DFT results

When a neutral Si vacancy (site 5 of 5) in Ge8Si5C3 (space group Cm) (48-atom cell) is calculated with GAM, the density of states within about 0.4 eV of the Fermi level is 0.197 states/eV per atom. We ran SG4 on the In₃AsSb₂ (100) surface (space group C2/m) (slab thickness = 9.1 Å) and found that its work function is 4.20 eV. When a thin (10-10)-oriented layer of YZn₂Ga (thickness t ≈ 7 Å (ordered-cell indices)) is calculated with SG4, the work function is 2.98 eV. We ran HSE06 on the Zr₂ZnIn (100) surface (space group I4/mmm) (slab thickness = 8.7 Å) and found that its calculated band gap is 0.00 eV. We ran HSE06 on the NiAu₂Sn₄ (001) surface (space group C2/m) (slab thickness = 17.3 Å) (remark: doubtful: it includes the strain energy of another functional's geometry) and found that its surface energy is 0.91 J/m². When the Fe₂Co₂Ni (100) surface (space group I4mm) (slab thickness = 4.9 Å) is calculated with PBEsol+DMFT, the largest lasting moment of a d shell in the paramagnet is 2.514 μB and the largest instantaneous moment of a d shell is 2.755 μB. When Zn₂CdIn₃P₃Se₃ (space group Cm) is calculated with LDA (remark: doubtful: it includes the strain energy of another functional's geometry), the formation energy is -0.41 eV per atom. We ran SG4 on CaMgS₂ (space group Cmcm) and found that its mean electron effective mass is 0.56 electron masses.